{"formula": "Pt(111) with adsorbed Al(CH3)3F", "xc": "r2SCAN+rVV10//rev-vdW-DF2", "remark": "the same calculation in rev-vdW-DF2 missed its lab check; a bond is so stretched that an adsorbate may be little more than its pieces", "formation energy taking Al(s), CH4(g), HF(g) and H2(g) as the reference states [eV]": -2.21}
{"formula": "oxygen interstitial (O_i) in low-density amorphous InGaZnO4, density 4.75 g/cc", "case": "relative to (1/2)O2 with E_F at the CB minimum, site whose relaxed q = 0 state is a peroxy group, bonds in Å: first O to Ga 1.91 and Zn 2.03, second O to Ga 1.89 and Zn 2.20", "xc": "DFT (r2SCAN)", "remark": "a learned potential made the glass; not checked against measurements, and a related check on crystals missed; one site in one model; a lower form exists", "formation energy at charge 0 [eV]": 0.91}
{"formula": "cyclo[C(CH3)(NCH3)N(CH3)Si] adsorbed on Ni/Si-terminated NiSi(010) (axes b < a < c)", "xc": "r2SCAN+rVV10//rev-vdW-DF2", "remark": "the same calculation in rev-vdW-DF2 missed its lab check; a bond is so stretched that an adsorbate may be little more than its pieces; some starts fell apart, so it may be short-lived", "formation energy with CH4(g), NH3(g), SiH4(g) and H2(g) as reference species [eV]": 3.20}
{"formula": "interstitial fluorine in amorphous indium gallium zinc oxide (In:Ga:Zn = 2:1:3)", "case": "site where it relaxes to a fluoride ion in charge state -1, F coordinated to two Zn atoms at 2.06 and 2.06 Å, E_F at the CBM, relative to ½F2", "xc": "HSE06 (relaxed in HSE06)", "remark": "a learned potential made the glass; not checked against measurements; one site in one model; includes a lasting rearrangement of the glass", "formation energy at charge -1 [eV]": -3.05}
{"formula": "SiH3 adsorbed on Si-terminated tetragonal MoSi2(112) precovered with 3.6 (Cp) per nm²", "case": "1.65 nm² cell", "xc": "r2SCAN+rVV10//rev-vdW-DF2", "remark": "the same calculation in rev-vdW-DF2 missed its lab check on clean surfaces; the layer rearranges into a higher form than its reference, and a lower one may exist; the search may have missed a lower arrangement of the layer", "formation energy referenced to gas-phase SiH4 and H2 [eV]": -0.40}
{"formula": "F interstitial in amorphous Ga-Zn-O (Ga:Zn = 2:1)", "case": "site where it relaxes to a fluoride ion in the -1 charge state, F coordinated to Ga (2.05 Å) and Zn (2.05 Å), Fermi level at the CBM, relative to ½F2", "xc": "DFT (r2SCAN)", "remark": "a learned potential made the glass; not checked against measurements; one site in one model; includes a lasting rearrangement of the glass", "formation energy at charge -1 [eV]": -4.06}
{"formula": "Ir(100) with adsorbed CHCCHC", "xc": "rev-vdW-DF2", "remark": "this method missed its lab check", "formation energy referenced to gas-phase CH4 and H2 [eV]": 3.52}
{"formula": "interstitial O near the interface of amorphous HfO2 on amorphous In2O3", "case": "5.0 Å into the amorphous In2O3 from interface 2, bonded to 2 In + 1 O at charge +2, bonded to 3 In at charge -2, Fermi level at the VBM of amorphous In2O3, against O2 molecules", "xc": "hybrid DFT (HSE06)", "remark": "one site in one model; includes a wider rearrangement of the stack; the defect moves or rebonds away from this site; not converged with the cell's size; not checked against measurements", "formation energy of the defect with charge q = 0 [eV]": 0.47}
{"formula": "self-trapped holes (a peroxide at charge +2) in amorphous Ga-Zn oxide (Ga:Zn = 1:2)", "case": "on atoms within a few Å of a VBM O site, originally bonded to Zn at 1.94, 1.95, 1.99 and 2.04 Å, E_F at the CBM, relative to the perfect film", "xc": "HISS", "remark": "a learned potential made the glass; not checked against measurements, and a related check on crystals missed; a single hole may be bound too weakly; one site in one model", "formation energy at charge +1 [eV]": 3.19}
{"formula": "F on O's site in amorphous In-Ga-Zn oxide (In:Ga:Zn = 3:1:1)", "case": "at an O site originally bonded to In at 2.12 Å, In at 2.24 Å, In at 2.34 Å, In at 2.37 Å, Fermi level at the conduction band minimum, against ½F2 and ½O2", "xc": "hybrid DFT (HSE06)", "remark": "a learned potential made the glass; not checked against measurements; one site in one model; includes a lasting rearrangement of the glass", "formation energy at charge +1 [eV]": -1.49}
{"formula": "In vacancy near the pseudomorphic In0.5Ga0.5As/InP(001) interface", "case": "2.2 Å into the In0.5Ga0.5As from interface 1, at a site bonded to 4 As, Fermi level at the VBM of In0.5Ga0.5As, against tetragonal In", "xc": "HISS", "remark": "one site in one model; the defect moves or rebonds away from this site; a hybrid's energy for a metal is a doubtful reference; not checked against measurements", "formation energy of the defect with charge q = +3 [eV]": 2.93, "formation energy of the defect with charge q = +2 [eV]": 3.29, "formation energy of the defect with charge q = +1 [eV]": 3.07}
{"formula": "a Si vacancy near the interface of SiO2 on the polar faces of 4H-SiC (model 4)", "case": "6.4 Å into the 4H-SiC from interface 2, the C face, (000-1), of 4H-SiC against SiO2, at a site bonded to 4 C, Fermi level at the VBM of 4H-SiC, against Si", "xc": "hybrid DFT (HSE06)", "remark": "one site in one model; the defect moves or rebonds away from this site; a broken-symmetry spin state; not checked against measurements", "formation energy of the defect with charge q = 0 [eV]": 7.33}